Calculated properties

[HSEsol] Ga5N2PAs2 (R3m, #160), (11-20) surface, 5.5 Å film (remark: doubtful: the cell's symmetry or starting geometry may have kept it from a lower structure): electron affinity χ = 4.4 eV
[HSE] MgZrRhIn (F-43m, #216): electron band mass = 0.61 m_e
[PET-OMAD-S+D3(BJ) (machine-learned potential)] Hf3Zr2S5Se5 (Cm, #8) (remark: without LO-TO splitting): maximum zone-center phonon frequency (no LO-TO splitting) = 322 cm^-1
[PET-OMat-S (machine-learned potential)] Hf3Si2 (P4/mbm, #127), Ir at the Si position, 1 in 12: substitutional energy = 0.7 eV